NbO8Ta2 (C2/m), Li in an interstitial position (Li_i) / r²SCAN (remark: may include the filling of a band) / binding energy of an extra lithium atom to the host lattice: 1.89 eV / intercalation voltage for one added Li atom: 1.89 V
Ni3O8P2 (R-3m), Li in an interstitial position (Li_i) / r2SCAN+U (remark: may include the filling of a band) / binding energy of an extra lithium atom to the host lattice: 1.08 eV / intercalation voltage for one added Li atom: 1.08 V